Simulation summary

- B20 nickel monosilicide [P2_13, cubic], cobalt incorporated on the silicon sublattice, site fraction 1/16: DFT-HSE06 (remark: doubtful: it includes the strain energy of another functional's geometry) substitution energy -0.70 eV
- B2 NiAl [Pm-3m], Pt substituting for Al, 1 in 16: AM05 (remark: doubtful: it includes the strain energy of another functional's geometry) substitution energy 0.57 eV
- Pb2Sn2Se3Te [Pmmm], Bi substituting for Sn, 1 in 8: MACE-MPA-0 (machine-learned potential) substitution energy 0.30 eV
- chalcopyrite CdSiAs2 [I-42d], N substituting for As, 1 in 16: DFT-HSE06 substitution energy 0.50 eV
- Cu6PdZn [P-6m2, hexagonal], manganese incorporated on the palladium sublattice, site fraction 1/6: PET-OMat-S (machine-learned potential) substitution energy 0.66 eV
- MgCdGe2P4 [I-4], Zn substituting for Cd, 1 in 5: MACE-MPA-0 (machine-learned potential) substitution energy -0.28 eV
- stannite-type Cu2GeTe4Zn, hafnium incorporated on the zinc sublattice, site fraction 1/4: WC (remark: doubtful: it includes the strain energy of another functional's geometry) substitution energy 0.14 eV
- Ruddlesden-Popper barium orthostannate [I4/mmm, tetragonal], scandium incorporated on the barium sublattice, site fraction 1/10: r2SCAN+D3(BJ)-ATM (remark: doubtful: a missing or small moment may come from starting with too little spin, or none) substitution energy 1.45 eV
- α-GeSe [Pnma], S substituting for Se, 1 in 16: rVV10 substitution energy -0.31 eV
- CaGe2MnO7 [C2, monoclinic], lead incorporated on the germanium sublattice, site fraction 1/6: DFT-r2SCAN substitution energy 3.51 eV
- Al5GaP6 [P-4m2, tetragonal], germanium incorporated on the aluminum sublattice (site 3 of 3), site fraction 1/20: DFT-PBEsol substitution energy 1.72 eV
- Pb6SSeTe4 [P1, triclinic], indium incorporated on the lead sublattice (next to 2 S and 4 Te), site fraction 1/18: BLYP (remark: doubtful: it includes the strain energy of another functional's geometry) substitution energy 0.64 eV
- Mo2NbW [F-43m, cubic], zirconium incorporated on the tungsten sublattice, site fraction 1/8: PET-OMat-S (machine-learned potential) substitution energy 0.40 eV
- AuCa5Si2 [Fmmm, orthorhombic], sodium incorporated on the calcium sublattice (site 2 of 3), site fraction 1/20: DFT-r2SCAN substitution energy 0.95 eV
- Al16Ir7Ti6 [Fm-3m, cubic], tantalum incorporated on the titanium sublattice, site fraction 1/6: DFT-r2SCAN substitution energy 0.20 eV
- Hg5SSeTe3 [Cm], Cl substituting for Te (site 3 of 3), 1 in 9: PET-OMat-S (machine-learned potential) substitution energy -0.87 eV